Computed values

Q: What does r2SCAN give for dissolved Mo in Ta$_2$N [P-31m] (element-rich limits at μ$_i$ = μ$_i$(pure element) or where a vacancy formation energy reaches zero, other compounds neglected) (remark: this method missed its lab check)?
A: The activation energy for Ta-vacancy-mediated diffusion at equilibrium under Ta-rich conditions, referenced to the most stable site is 5.94 eV and the activation energy for Ta-vacancy-mediated diffusion at equilibrium under N-rich conditions, referenced to the most stable site is 4.40 eV.

Task: estimate the r²SCAN-D4//rev-vdW-DF2 result for the reaction PbBr$_2$(cr) = PbBr$_2$(g) (chain structure, space group Pnma, 4 formula units per primitive cell) (remark: the same calculation in rev-vdW-DF2 missed its lab check on differences between like compounds).
Answer: static sublimation energy without vibrational contributions 175.0 kJ/mol, molar sublimation enthalpy Δ_subH_m(298 K) 170.1 kJ/mol and D4 vdW part of the vibrationless sublimation energy 30.0 kJ/mol

Q: What does PBE0-D3(BJ)/SMD//B3LYP-D4 give for In(OH)$_2$(H$_2$O)–PH$_2$ + H2O (aqueous In–P cleavage, InP cluster model) (1 further explicit water, in pure water, hydrolysis) (remark: this method missed its lab check; in ωB97M-V/SMD it lies below a neighboring minimum, so is no barrier from that side; includes the metal's uptake of water; the metal may hold too few waters)?
A: The relative free energy of TS2 at 25 °C (In-P cleavage, separated reactants taken as zero) is 54.4 kJ/mol.

Task: estimate the r²SCAN+rVV10 result for the band of the antisymmetric Si-H stretch of SiH2 bonded to Ge and Si (one mode per cell) at the reacting site after the step Si2H6(g) → Si2H5* + H* (at neighbouring atoms of two dimers in one row (bare Si and bare Ge)) on clean Si(001)-2×1 (2.4 nm² cell) (remark: the product may have lower forms).
Answer: average length of the stretching bonds 1.486 Å and Cartesian spring constant between the bonded atoms along the internuclear axis 16.7 eV/Å²

Q: What does LAK with a full core hole on r²SCAN geometries give for an O atom (neighbours Zn at 1.96 Å (which has 4 O), In at 2.04 Å (5 O), In at 2.15 Å (5 O), In at 2.41 Å (6 O)) in amorphous multicomponent oxide with In, Ga and Zn cations in a mole ratio of 5:1:3 (quenched structure 4, no defects, broadening of 1 eV, energy axis shifted so the ZnO peak matches experiment) (remark: not checked against measurements; a learned potential made the glass)?
A: The absolute height of the 1st of 2 peaks in the oxygen K-edge absorption spectrum is 0.89 Mb and the absolute height of the 2nd of 2 peaks in the oxygen K-edge absorption spectrum is 0.78 Mb.

Q: What does LAK on r²SCAN geometries give for an O atom (bonded to 1 Ga and 2 Zn; 3.20 Å from the defect) at an O vacancy holding two H (charge +2; as one H on metal and a hydroxyl; the missing O was bonded to 1 Ga and 2 Zn; nearest metals Ga at 2.1 Å, Zn at 2.2 Å, Zn at 2.5 Å, Zn at 3.3 Å and Ga at 3.9 Å) in a-InGaZnO$_4$ (low density, 5.53 g/cc) (remark: such values missed their lab check; a learned potential made the glass)?
A: The ¹⁷O quadrupolar coupling constant C_Q is 4.90 MHz.

Task: estimate the r2SCAN result for a Ga atom (neighbours O at 1.83, 1.84, 1.84 and 1.91 Å; nearest metal Zn at 3.03 Å; 2.52 Å from the defect) at interstitial H (charge +1; as a hydroxyl; nearest metals Zn at 2.2 Å, Ga at 2.5 Å, Ga at 2.8 Å, Zn at 2.8 Å and In at 3.0 Å) in amorphous multicomponent oxide with In, Ga and Zn cations in a mole ratio of 3:1:2 (remark: not checked against measurements; a learned potential made the glass; without the cell's charged background, about 0.2 eV higher per unit of positive charge; with the core hole its sign may differ).
Answer: Ga 1s XPS binding energy shift (initial-state approximation) referenced to the mean of all Ga sites in the defect-free film 0.12 eV and initial-state ΔBE(Ga 1s) vs. the same atom without the defect 0.27 eV

Q: What does CCSD(T)//ωB97X-D3(BJ) give for the ionizing electron–La(SH)$_3$ collision producing La(SH)$_2$ + SH⁺ + 2e in the gas phase (remark: not checked against measurements)?
A: The thermochemical threshold at 0 K is 14.40 eV.